Sr2Sc2Ag2TeSe5 (#8) was studied in DFT-r2SCAN, where its reciprocal of the direction-averaged inverse hole effective mass equals 0.778 m0, its median ħω of optical transitions equals 4.630 eV and its ΔH_mix relative to SrScAgTe3 (Cmcm) and SrScAgSe3 (Cmcm) equals -0.197 meV per atom.
A sheet of SnGeS2Se2 (P21/m) (1 layer) was studied in r2SCAN+rVV10, where its reciprocal of the direction-averaged inverse hole effective mass equals 0.521 m0.
Within DFT-r2SCAN, CsTl3Cd2Ti2O8 (P-4) is found to have a reciprocal of the direction-averaged inverse hole effective mass of 1.398 m0 and a median ħω of optical transitions of 6.572 eV.
Within r2SCAN+D3(BJ), Li2HfCl6 (lithium hafnium chloride) (#148) is found to have a reciprocal of the direction-averaged inverse hole effective mass of 1.454 m0.
Within DFT-PBEsol, Sr2CaIn4O9 (#155) (remark: doubtful) is found to have a reciprocal of the direction-averaged inverse hole effective mass of 1.536 m0.
Within SCAN, Sn4SSe7 (Cm) (remark: doubtful) is found to have a reciprocal of the direction-averaged inverse hole effective mass of 0.934 m0.
Within DFT-r2SCAN, Pb4Cd2S3Se3 (#12) is found to have a reciprocal of the direction-averaged inverse hole effective mass of 0.265 m0.
A two-dimensional (2D) nanosheet of Ge2ZrF8 (#12) (layer count 1) was studied in HISS (remark: doubtful), where its reciprocal of the direction-averaged inverse hole effective mass equals 1.823 m0.
A two-dimensional (2D) nanosheet of α-zirconium diiodide (N = 2 layers) was studied in rVV10, where its reciprocal of the direction-averaged inverse hole effective mass equals 0.953 m0.
Within DFT (LDA), Hf2PdNiSi2 (R3m) is found to have a reciprocal of the direction-averaged inverse hole effective mass of 0.729 m0.
Zn2SnSiAs4 (I-42m) was studied in r2SCAN+D3(BJ), where its reciprocal of the direction-averaged inverse hole effective mass equals 0.119 m0.
Within DFT-PBEsol, SrPtO3 (#63) (remark: doubtful) is found to have a reciprocal of the direction-averaged inverse hole effective mass of 1.746 m0.
Within DFT-r2SCAN, Hf2TiN2O3 (Amm2) is found to have a reciprocal of the direction-averaged inverse hole effective mass of 0.980 m0.
BaTlAs (#156) was studied in r2SCAN+D4, where its reciprocal of the direction-averaged inverse hole effective mass equals 0.310 m0.
Within DFT-r2SCAN, Hf2ZrS4Se2 (#5) is found to have a reciprocal of the direction-averaged inverse hole effective mass of 0.366 m0.
Within DFT (LDA), Y2O3 (C2/m) is found to have a reciprocal of the direction-averaged inverse hole effective mass of 0.872 m0.